Simulation summary

Formula	Symmetry	Functional	Remark	Mixing enthalpy with respect to Cm In5GaPSb5 and Cm In5GaPAs5 [meV per atom]
As4 Ga1 In5 P1 Sb1	Cm, no. 8	HSE06	doubtful: it includes the strain energy of another functional's geometry	17.59